First-principles data

Task: estimate the PET-OMat-S+D3(BJ) (machine-learned potential) result for CsInBr3 (space group Imm2, no. 44).
Answer: ΔEf -1.46 eV/atom

Task: estimate the PBEsol result for Au4PdSn3 (space group Pmm2).
Answer: electronic density of states near the Fermi level (within about 0.2 eV) 0.418 states/eV per atom

Q: What does Stillinger-Weber (force field) give for Hg2Zn3SSe4 (space group R3m)?
A: The single-crystal elastic constant C44 is 21.64 GPa, the Hill-averaged Poisson ratio is 0.324, the aggregate compressional wave velocity VP is 3.904 km s⁻¹, the speed of sound (shear waves, polycrystal) is 1.994 km s⁻¹ and the Debye temperature derived from elastic moduli is 229.7 K.

Q: What does PBEsol give for BaIrSnO6 (space group P312) (remark: not the ground state)?
A: The speed of sound (shear waves, polycrystal) is 2.293 km s⁻¹ and the Debye temperature derived from elastic moduli is 306.3 K.